Calculated properties

compound  symmetry  case  method  remark  result  experiment
ScAlCO  P6₃mc  -  DFT-LDA  -  calculated band gap 1.2 eV  -
chalcopyrite AgGaS₂  -  +1.2% [110] uniaxial strain  MACE-MPA-0 (machine-learned potential)  -  strain-induced change in total energy 0.543 meV per atom; applied uniaxial stress (σ > 0 for tension) 0.651 GPa  -
CaCdLaAg  P4mm  -  BEEF-vdW  -  calculated band gap 0.0 eV  -
alpha-V₂O₅  Pmmn  -  r2SCANh  -  calculated band gap 3.1 eV  band gap 2.1 eV
BaSrPd₂Ge₆  Amm2  -  GGA-PBEsol  -  electronic density of states near the Fermi level (within about 0.4 eV) 0.338 states/eV per atom; VRH shear modulus G 38.43 GPa; VRH Young's modulus 99.49 GPa; frequency of the highest optical mode at Γ in the computed cell 225.7 cm^-1; enthalpy of mixing ΔH_mix from the I4mm end members BaPdGe₃ and SrPdGe₃ 1.340 meV per atom; Hill-averaged Poisson ratio 0.295  -
cubic perovskite SrFeO₃  -  -  HSE  -  cell volume per atom 11 A^3/atom  -
FePdPt₂  P4/mmm  -  EAM (force field)  without LO-TO splitting  highest phonon wavenumber at q = 0 (without LO–TO splitting) 219 cm^-1  -
Ni₂Al₃  P6₃/mmc  -  GGA-PBEsol  -  frequency of the lowest Γ-point optical mode (negative values denote imaginary frequencies) 86.86 cm^-1  -